DFT results

BaAg2SnS4 (I222) (-3.6% uniaxial strain along [010]) was studied in evGW@r²SCAN, where its calculated energy gap equals 1.72 eV. In experiments on unstrained BaAg2SnS4 (orthorhombic, I222), the band gap is 1.77 eV (single crystal). Within rVV10, Mg2Al2S2Se3 (P-3m1, trigonal) is found to have an incompressibility of 41 GPa. Within DFT (PBEsol), SrMgCu2Si2 (P-3m1, trigonal) is found to have an incompressibility of 77 GPa. Sn4AsSbBr2 (P2/m, monoclinic) was studied in N12-SX, where its calculated energy gap equals 0.00 eV. Pt3Ag2Cu (P-3m1, trigonal) was studied in WC, where its formation enthalpy equals -0.07 eV/atom. AuTlBr4 (C2/m, monoclinic) (-0.75% biaxial strain in the (010) plane) was studied in rVV10, where its volume equals 32.7 A^3/atom. Sr3Al2As3P (C2, monoclinic) (+2.4% uniaxial strain along [100], other dimensions held) was studied in r²SCANh, where its calculated minimum vertical band gap equals 2.021 eV. Rb2HgBi (Cmcm, orthorhombic) was studied in r²SCAN+SOC, where its density of states N(E) averaged over approximately E_F ± 0.2 eV equals 0.498 states/eV per atom. LaNi2B2C (I4/mmm) was studied in HSE06 hybrid DFT, where its volume equals 11.5 A^3/atom. PrRuSi (P4/nmm, tetragonal) was studied in r2SCAN meta-GGA, where its formation enthalpy equals -0.83 eV/atom. Within HISS+SOC, Cs3OI (Pm-3m) (on the lattice of Rb3OI) is found to have a calculated energy gap of 2.12 eV. Within DFT (PBEsol), TaAlSi (Fdd2, orthorhombic) is found to have a lowest ω_opt(Γ) (< 0 if imaginary) of 97.29 cm⁻¹, a λ of 0.322 and a conduction-electron mean free path at 300 K of 9.630 nm.